{"compound": "FeMn2CSn", "space_group": "P4/mmm", "method": "DFT (PBE)", "enthalpy of formation [eV per atom]": -0.02}
{"compound": "4H-SiC", "expt.": "formation enthalpy = -66.6 kJ/mol (4H)", "method": "SCAN", "remark": "doubtful: it includes the strain energy of another functional's geometry", "enthalpy of formation [eV per atom]": -0.34}
{"compound": "GaIn2As3", "space_group": "P3m1", "method": "PET-OMAD-S (machine-learned potential)", "enthalpy of formation [eV per atom]": -0.21}
{"compound": "ZrSnGe2O8", "space_group": "Cmmm", "method": "SevenNet-0 (machine-learned potential)", "enthalpy of formation [eV per atom]": -2.02}
{"compound": "C15b Ni5Hf", "method": "DFT (PBEsol)", "enthalpy of formation [eV per atom]": -0.36}
{"compound": "TaHf", "space_group": "Cmmm", "method": "MACE-MPA-0 (machine-learned potential)", "remark": "doubtful: it relaxed to a cell whose proportions differ from the given one's by over 8%", "enthalpy of formation [eV per atom]": 0.15}
{"compound": "HgLi", "space_group": "P-6m2", "expt.": "HgLi (Pm-3m): formation enthalpy = -88 kJ/mol, or -0.456 eV/atom", "method": "DFT (PBE)", "enthalpy of formation [eV per atom]": -0.26}
{"compound": "TaWN2", "space_group": "Imm2", "method": "MACE-MPA-0 (machine-learned potential)", "enthalpy of formation [eV per atom]": -0.66}
{"compound": "Ga2Cu4Zr3", "space_group": "P-62m", "method": "DFT (PBE)", "remark": "doubtful: it includes the strain energy of another functional's geometry", "enthalpy of formation [eV per atom]": -0.36}
{"compound": "CaPbO2", "space_group": "Pmma", "method": "DFT (PBE)", "enthalpy of formation [eV per atom]": -1.91}
{"compound": "Al2InBP4", "space_group": "P3m1", "method": "DFT (PBE)", "remark": "doubtful", "enthalpy of formation [eV per atom]": -0.22}
{"compound": "Ru5Ir", "space_group": "R32", "method": "r2SCAN meta-GGA", "enthalpy of formation [eV per atom]": -0.04}